DFT results

r2SCAN on rescaled PBEsol geometries predicts that a freestanding 0.8 nm thick membrane with (110) surface orientation, made of AlCo (Pm-3m) (4 atomic planes, ordered array of 8.9 H adatoms per nm² on the upper surface, at 300 K, current flow in the [1-10] direction) (remark: not checked against measurements) has a ballistic electrical conductance per unit transverse length of 5.39 G₀/nm, a ballistic electrical conductance divided by cross-section area of 0.523 ×10¹⁵ S/m², a ballistic G/A as a fraction of the bulk value of 1.38, an electrical conductivity normalized to the bulk value for the same constant relaxation time of 1.02 and a ballistic conductance relative to the clean film along the same crystal direction of 0.883. HSE06 + Boltzmann transport with a constant mean free path predicts that AuNa<sub>2</sub> (I4/mcm) (r2SCAN lattice parameters and atomic positions) (remark: the same calculation in r2SCAN missed its lab check; a component's sign depends on the scattering that is assumed; so anisotropic that a polycrystal's value can lie far from the mean) has a low-field Hall coefficient R<sub>0</sub> for H ∥ a at T = 295 K of -2.02 ×10⁻¹⁰ m³/C, a low-field ordinary R<sub>H</sub> (295 K, H ∥ c) of -1.16 ×10⁻¹⁰ m³/C and an ordinary Hall effect (OHE) coefficient averaged over orientations at 295 K (weak field, negative for electrons) of -1.73 ×10⁻¹⁰ m³/C. r²SCAN predicts that a free-standing [111] NW (diameter 1.58 nm) of Al (Fm-3m) (85 atoms in one repeat length) has a proportion of bulk bonds up to 3.38 Å long missing from the unrelaxed as-cut structure of 18 % and a ratio of undercoordinated to total atoms N<sub>uc</sub>/N<sub>tot</sub> for the ideal bulk truncation of 56 %. r²SCAN predicts that the F_O defect in amorphous In<sub>2</sub>O<sub>3</sub> (on the site of a host O formerly bound to In (2.12 Å), In (2.12 Å), In (2.18 Å) and In (2.25 Å)) (remark: a learned potential made the glass; not checked against measurements; one site in one model; the ion has left its site, so it's more like an interstitial near a neutral vacancy; in a larger cell the conduction band may take its electrons) has a transition level ε(+1/-1) measured down from the CBM of -1.51 eV. r2SCAN+rVV10 gives bis(ethylcyclopentadienyl)ruthenium adsorbed on a full inhibitor layer of acetic acid (bound by AcOH + NH2* → C2H3O2* + NH3; 4.3 per nm²) on amorphous Si<sub>3</sub>N<sub>4</sub> surface with 4.3 NH<sub>2</sub> nm⁻² and 4.3 NH nm⁻² (1.16 nm² of surface per supercell) (remark: not checked against measurements; one patch of a glass that a learned potential made; the slab has a lower form) an adsorption energy for molecular (undissociated) adsorption, negative if favorable of -0.85 eV. r2SCAN-D4//ωB97X-D3(BJ) predicts that the gas-phase silylation SiCl4 + Si2H6 → SiH3SiCl3 + SiH3Cl (remark: not checked against measurements) has a ΔH<sub>rxn</sub> at 298 K of 0.1 kJ mol⁻¹. ωB97M-V//ωB97X-D3(BJ) predicts that gaseous Mo(NtBu)⁻ (quartet, anion of: (tert-butylimido)molybdenum) (remark: the doublet is spin-contaminated, so the true gap may differ much) has an E<sub>elec</sub>(S = 1/2) − E<sub>elec</sub>(S = 3/2) of 0.50 eV. rev-vdW-DF2 gives the reaction RuH(PF3)3* → Ru(PF3)3* + H* on Al-terminated RuAl(100) (remark: this method puts whole depositions too far uphill) an energy change of the surface reaction, each species adsorbed on its own of -0.51 eV. r²SCAN predicts that the point defect F<sub>i</sub> in Mo<sub>3</sub>Si (Pm-3n) (P_F<sub>2</sub> = 1 bar, solid solution only, compounds not considered) (remark: not checked against measurements) has a log₁₀ c<sub>eq</sub> (dissolved F atoms per host atom, T = 100 °C) of -30.9, a log₁₀ c<sub>eq</sub> (dissolved F atoms per host atom, T = 400 °C) of -18.9 and a log₁₀ c<sub>eq</sub> (dissolved F atoms per host atom, T = 800 °C) of -13.2. HISS gives the point defect Co<sub>Hf</sub> in m-HfO<sub>2</sub> (spin magnetic moments of 4 and 5 μB in charge states +1 and 0, respectively, metastable in charge state +1) (remark: the same atoms are lower as another defect; may be a broken-symmetry spin state; the host also self-traps holes; from an extrapolated curve; such barriers missed their lab check, and real ones can be far lower) a classical thermal barrier for hole capture from the 1D configuration-coordinate model, starting charge state 0 of 0.05 eV and a Marcus barrier for valence-band hole capture by the 0 charge state of 0.06 eV. ωB97M-V without VV10//ωB97X-D3(BJ) predicts that gaseous CHF2CH2 (name: 2,2-difluoroethyl radical) (remark: not checked against measurements) has an orientationally averaged static electronic polarizability of 4.32 Å³. HSE06 gives the point defect Sb<sub>W</sub> in tungstenite (WS<sub>2</sub>) (P6<sub>3</sub>/mmc) (remark: this method missed its lab check on levels) a 0–0 transition energy for electron capture starting from charge state 0 of 1.33 eV, a Franck–Condon relaxation energy on electron trapping by the 0 charge state of 0.05 eV, a peak emission energy E<sub>em</sub> for electron capture at charge 0 (if radiative) of 1.28 eV and a full width at half maximum of the emission band at 300 K for electron capture at charge 0 of 0.12 eV. rev-vdW-DF2 gives the sublimation of InBr<sub>3</sub> (layered solid with C2/m symmetry and 2 formula units per primitive unit cell) (remark: this method missed its lab check on differences between like compounds; the volume may be wrong, to judge by measurements; this functional's sublimation energies depend on the pseudopotentials) an electronic sublimation energy (no vibrational corrections) of 139.5 kJ mol⁻¹ and a Δ<sub>sub</sub>H at 298 K of 134.7 kJ mol⁻¹. RPBE predicts that Al<sub>2</sub>O<sub>3</sub> (R-3c) (corundum phase, relaxed shear deformation on the (11-20) plane in the [1-100] direction) (remark: past the first instability in r2SCAN) has a Cauchy shear stress at 17.5% shear strain of 15.4 GPa and a Cauchy shear stress at 21% shear strain of 13.8 GPa. rev-vdW-DF2 predicts that F in place of one Si atom 4.5 Å below the Si-terminated hexagonal MoSi2(10-11) surface (fluorine relaxes away from the ideal site) has a vertical offset of F above the highest atoms of the clean substrate of -3.63 angstrom, an off-site relaxation distance of fluorine of 1.05 angstrom, a nearest F–Si separation of 1.88 angstrom, a nearest F–Mo separation of 2.23 angstrom, a F Bader charge of -0.88 e and a maximum displacement of the host atoms of 0.38 angstrom. r²SCAN predicts that an O atom (bonded to 3 In; 3.31 Å from the defect) at interstitial H (charge -1; as a hydroxyl; nearest metals In at 2.6 Å, In at 2.8 Å, In at 2.9 Å, Ga at 3.0 Å and In at 3.1 Å) in amorphous In-Ga-Zn oxide (In:Ga:Zn = 2:2:1) (remark: not checked against measurements; a learned potential made the glass; the structure isn't a minimum in HSE06; metals trap two of the electrons, and in HSE06 such forms are almost never as stable as charge +1; includes a lasting rearrangement of the glass; without the cell's charged background, about 0.2 eV higher per unit of positive charge; with the core hole its sign may differ) has an O 1s XPS binding energy shift (initial-state approximation) referenced to the mean of all O sites in the defect-free film of -0.38 eV and an initial-state contribution to the O 1s binding energy shift, referenced to the same atom with no defect present of -0.10 eV. ωB97M-V//ωB97X-D3(BJ) predicts that gaseous EtOH (name: ethanol) has an O 2p contribution to the hole orbital after ionisation without geometry relaxation of 68 %, a H 1s contribution to the hole orbital after ionisation without geometry relaxation of 21 %, a C 2p contribution to the hole orbital after ionisation without geometry relaxation of 10 % and an RMS radius of the orbital vacated by vertical ionization of 1.3 angstrom. r2SCAN + Boltzmann transport with a constant mean free path gives CuCaP (P6<sub>3</sub>/mmc) (r2SCAN lattice parameters and atomic positions) (remark: not checked against measurements; its Fermi surface is small, so slight doping could change this greatly; it has a gap, or nearly one, in some functional, so may be no metal) a transverse ordinary magnetoresistance Δρ/ρ<sub>0</sub> (three-axis mean, B × mean free path = 100 T·nm) of 4.2 %, a transverse ordinary magnetoresistance Δρ/ρ<sub>0</sub> (three-axis mean, B × mean free path = 1000 T·nm) of 250 %, a longitudinal orbital magnetoresistance Δρ/ρ at Bℓ = 100 T nm, averaged over three axes of 0.15 % and a longitudinal orbital magnetoresistance Δρ/ρ at Bℓ = 1000 T nm, averaged over three axes of 2.2 %. r2SCAN+rVV10//rev-vdW-DF2 gives the reaction Ir(EtCp)* → Ir(cyclo[C(CHCH3)CHCHCHCH])* + H* on Al/Ir-terminated IrAl(110) (remark: this method puts whole depositions too far uphill) an energy change of the surface reaction, each species adsorbed on its own of -0.30 eV. ωB97M-V with measured sublimation enthalpies gives the reaction Ir(acac)3(g) + 3/2 Si2H6(g) → Ir(s) + 3 SiH3OC(CH3)(CHC(CH3)(O))(g) (acac: acetylacetonate) (remark: this method missed its lab check) a 298 K reaction enthalpy of -2.22 eV. optB88-vdW//r2SCAN+rVV10 predicts that the reaction OctPO3H2 → C8H18O3P* + H* (by C-H scission; OctPO3H2 = octylphosphonic acid) on pristine W(110) (1.48 nm² of surface per supercell) (remark: r2SCAN+rVV10 missed its lab check on barriers; crowded by its periodic images) has an activation energy from the adsorbed state of 0.89 eV and an apparent activation energy relative to the separated reactants of -1.43 eV. HSE06 on r2SCAN geometries gives the (11-20) prismatic stacking fault in CdS (P6<sub>3</sub>mc) (displacement vector 1/2[1-101]) (remark: not checked against measurements) a fault energy per unit area of 245 mJ/m². transition-state theory on ωB97M-V//r2SCAN+rVV10 gives the reaction O-H* + RuO4 → O-RuO3(OH)* on α-cristobalite SiO2(101) with 4.9 single silanols per nm² (1.63 nm² cell, gas at 10 Pa) (remark: r2SCAN+rVV10 missed its lab check on sticking probabilities; its electronic state is in doubt; the product can fall back, so it assumes a further step that takes 1 s) a log10(r<sub>net</sub> / s⁻¹) per site at 150 °C, competing reactions neglected of -21.4, a log10(r<sub>net</sub> / s⁻¹) per site at 250 °C, competing reactions neglected of -19.7, a log10(r<sub>net</sub> / s⁻¹) per site at 350 °C, competing reactions neglected of -18.5 and a log10(r<sub>net</sub> / s⁻¹) per site at 450 °C, competing reactions neglected of -17.6. HSE06 predicts that interstitial Cl in Si2CN4 (Aea2) has a nearest-neighbour Cl–N distance, charge state +1 of 1.76 angstrom, a nearest-neighbour Cl–N distance, charge state 0 of 2.42 angstrom and a nearest-neighbour Cl–C distance, charge state -1 of 1.92 angstrom. RPBE//rev-vdW-DF2 gives Rh(C<sub>2</sub>H<sub>5</sub>)(CO)<sub>2</sub>* dissociation into Rh(CO)<sub>2</sub>* and C<sub>2</sub>H<sub>5</sub>* on the Al/Rh-terminated RhAl(110) surface an E<sub>TS</sub> − E<sub>IS</sub>, with the adsorbed reactant as initial state of 0.65 eV. HSE06 on r2SCAN+rVV10 geometries predicts that Sn-alloyed CaTiO<sub>3</sub> perovskite with 7 Sn on the Ti sublattice per 8 formula units (P-1, one SQS, σ<sub>ij</sub> = 0) (remark: not checked against measurements) has a computed E<sub>g</sub> of 4.62 eV. r2SCAN + transition-state theory with r2SCAN vibrations predicts that the Cu vacancy on Al-terminated C2/m CuAl(110) (ideal bulk cut, most stable termination, unit cell with β = 125°) (remark: this method missed its lab check on pure metals' adatoms; its lowest form is Al vacancy plus Al on Cu's site; a lower path may exist; a lower form of the defect may exist; may depend on the cell's size; this ideal face wouldn't be stable in equilibrium; the path runs obliquely to this direction) has a log10 of the defect diffusion coefficient along [1-10] in cm²/s at 300 °C of -13.7. r²SCAN predicts that an In atom (bonded to 5 O; 2.63 Å from the defect) at interstitial H (charge +1; as a hydroxyl; nearest metals In at 2.6 Å, In at 2.6 Å, Ga at 2.8 Å, Zn at 3.4 Å and In at 3.5 Å) in InGaZnO<sub>4</sub> (amorphous, low density, 4.75 g/cm³) (remark: such values missed their lab check, which had only other elements; a learned potential made the glass; the sign means little, as η is near 1) has a C_Q (e²qQ/h) of ¹¹⁵In of -144 MHz and a quadrupole asymmetry parameter η of 0.90. r2SCAN+rVV10//rev-vdW-DF2 predicts that CH<sub>2</sub>* → CH* + H* on Mo(111) (remark: the same calculation in rev-vdW-DF2 missed its lab check) has an E<sub>TS</sub> − E<sub>IS</sub>, with the adsorbed reactant as initial state of 0.26 eV. RPBE//rev-vdW-DF2 gives decomposition of adsorbed BHOH to adsorbed BH and adsorbed OH on the Ru(0001) surface (remark: not checked against measurements; a bond is so stretched that an adsorbate may be little more than its pieces) an energy change of the surface reaction, each species adsorbed on its own of 1.14 eV. r2SCAN-D4//ωB97X-D3(BJ) predicts that gaseous W(SiH3O)2Cl2 (remark: strong spin-orbit coupling is left out) has a S–T gap (E<sub>singlet</sub> − E<sub>triplet</sub>) of 1.2 kJ mol⁻¹. r²SCAN gives a Zn atom (neighbours O at 1.93, 1.95, 1.98 and 2.16 Å; nearest metal Ga at 2.76 Å; 4.8 Å from the defect) at an O vacancy (charge +1; the missing O was bonded to 2 Ga and 2 Zn; nearest metals Ga at 1.8 Å, Zn at 2.2 Å, Zn at 2.4 Å, Ga at 3.0 Å and Zn at 3.1 Å) in amorphous multicomponent oxide with In, Ga and Zn cations in a mole ratio of 1:3:6 (remark: not checked against measurements; a learned potential made the glass; it may ionize in a larger cell; the isotropic part lacks core polarization; this form is never the stable one in HSE06) an A<sub>iso</sub>(⁶⁷Zn) of 34.6 MHz, a smallest-magnitude ⁶⁷Zn A-tensor principal component of 32.8 MHz, a principal ⁶⁷Zn HFCC (middle in magnitude) of 34.3 MHz and a largest-magnitude principal component of the zinc-67 hyperfine interaction of 36.8 MHz.